First-principles data

formula	symmetry	case	theory	remark	result	observed
YRu<sub>2</sub>Zn<sub>20</sub>	Fd-3m	-	r2SCAN meta-GGA	-	V/N 15 Å3/atom	-
Cu<sub>5</sub>CdSi<sub>8</sub>O<sub>20</sub>(OH)<sub>4</sub>	P-1	-	r²SCAN+U+rVV10	the magnetic order is undecided	maximum on-site magnetic moment 0.76 Bohr magnetons; magnetization 0.03 T; energy change from FM to the most stable non-FM ordering -2 meV per magnetic atom	-
BaFe3CuAs3	Pccm	-	r2SCAN meta-GGA	-	surface energy of the most stable facet and termination 0.52 J m⁻²; electron work function for the energetically most favorable surface orientation and termination 2.31 eV	-
LiBe2BO4	Pmn21	-	r2SCAN meta-GGA	-	V/N 7 Å3/atom	-
Sr<sub>3</sub>Ga<sub>2</sub>O<sub>6</sub>	I4/mmm	-	HSE06 hybrid DFT	-	computed minimum vertical gap between the valence and conduction bands 3.59 eV; density 5.54 g/cc; energy relative to competing phases 40 meV atom⁻¹	-
PbCdTeO<sub>6</sub>	P312	-	r2SCAN meta-GGA	-	shear modulus μ 42 GPa; E 113 GPa	-
KIr2P2F	I4/mmm	-	r2SCAN meta-GGA	-	density 6.04 g/cc; energy relative to competing phases 244 meV atom⁻¹; crystal binding energy relative to isolated atoms 4.96 eV/atom; density of states at the Fermi energy 0.16 per eV per atom	-
Zr<sub>8</sub>AgAl<sub>2</sub>Pb<sub>4</sub>N<sub>4</sub>	Pm	-	r2SCAN meta-GGA	-	V/N 19 Å3/atom	-
K<sub>2</sub>Zn<sub>2</sub>Al<sub>7</sub>P<sub>9</sub>	Imm2	-	HSE06 hybrid DFT	-	computed band-gap energy 1.5 eV	-
Cu2ThI6	C2/m	-	r²SCAN+rVV10	-	E<sub>form</sub> -0.9 eV/atom	-
Zr3GeO7	C2/c	-	r2SCAN meta-GGA	-	shear modulus μ 44 GPa; E 109 GPa	-
Na<sub>3</sub>As(1 1 1) slab	Fm-3m	-	r²SCAN+rVV10	-	γ<sub>surf</sub> 0.4 J m⁻²	-
ThH₂S	Pmmn	-	HSE06 hybrid DFT	-	computed band-gap energy 2.6 eV	-
CaNiSi2	Cmcm	(131) surface, no spin	r2SCAN meta-GGA	-	γ<sub>surf</sub> 1.2 J m⁻²	-
CsCu<sub>6</sub>P<sub>2</sub>	I4/mmm	-	r2SCAN meta-GGA	-	density 5.93 g/cc; energy relative to competing phases 31 meV atom⁻¹; crystal binding energy relative to isolated atoms 3.59 eV/atom; density of states at the Fermi energy 0.26 per eV per atom	-
Ti<sub>3</sub>GaN	Cmcm	-	r2SCAN meta-GGA	-	bulk modulus K 167 GPa	-
Be<sub>3</sub>Se<sub>2</sub>S	Cmc2<sub>1</sub>	P substituting for Se	r²SCAN+rVV10, against HSE06's band edges	-	acceptor level position above E<sub>v</sub> 0.91 eV; trap depth of the deepest defect level, relative to the nearest band edge 0.91 eV; defect-related photoluminescence (PL) peak energy 2.85 eV; classical capture barrier 4.29 eV	-
SrRh<sub>6</sub>As<sub>4</sub>	P-6m2	-	r2SCAN meta-GGA	-	shear modulus μ 66 GPa; E 175 GPa	-
Ba<sub>2</sub>PbTeO<sub>6</sub>	C2/m	-	G₀W₀@r²SCAN	-	computed E<sub>g</sub> (G0W0) 3.50 eV	-
Ba3PtZrSe2S4	P21/c	-	HSE06 hybrid DFT	-	computed band-gap energy 2.5 eV	-
Cs<sub>2</sub>CuGaP<sub>2</sub>	P4<sub>2</sub>/m	-	r2SCAN meta-GGA	-	density 4.35 g/cc; energy relative to competing phases 34 meV atom⁻¹; crystal binding energy relative to isolated atoms 2.95 eV/atom	-
NaAlZr<sub>2</sub>N<sub>4</sub>	Cmcm	-	HSE06 hybrid DFT	-	computed band-gap energy 2.0 eV	-
PbSc7In7GeF48	P1	-	r²SCAN0	-	magnetization M 0.0 μB per atom	-
BeO	R3m	-	HSE06+D3	-	E<sub>form</sub> -2.9 eV/atom	BeO (P63mc): formation enthalpy -610 kJ/mol (298 K)